First-principles data

Within DFT-PBEsol, the band of the torsion of OH bonded to Si (one mode per cell) at the reacting site after the step B-O-H* + HfCl4 → B-O-HfCl3* + HCl (earlier: BCl3 binds at O-H and loses Cl as HCl, then H2O replaces the grafted group's Cl with OH, releasing HCl (twice)) on (101)-oriented alpha-cristobalite SiO2 with 4.9 Q3 Si-OH surface sites per nm² (1.6 nm² supercell) (remark: not checked against measurements; the product may have lower forms; rough, from few k-points) is found to have an IR intensity per cell summed over both in-plane directions of 65 km/mol.